Computed values

r2SCAN gives tetragonal CrPReRu (I-4, No. 82) a calculated band gap of 0.00 eV.
PBE predicts that rhombohedral EuO2Rb (R-3m, No. 166) has a calculated band gap of 0.00 eV.
r2SCAN predicts that hexagonal CuLaPRh3 (P-6m2, No. 187) has a calculated band gap of 0.00 eV.
HSE06 gives Na2LiBO3 (P21/m) a calculated band gap of 5.14 eV.
an optimally tuned hybrid with spin-orbit coupling gives wulfenite (MoO4Pb) a calculated band gap of 3.98 eV.
HSE06 predicts that Li4NbS2Cl3 (P63/mmc) has a calculated band gap of 1.43 eV.
HSE06 predicts that MgAl4C4 (R-3m) has a calculated band gap of 2.05 eV.
HSE06 predicts that KLiPO3F (P63) has a calculated band gap of 6.64 eV.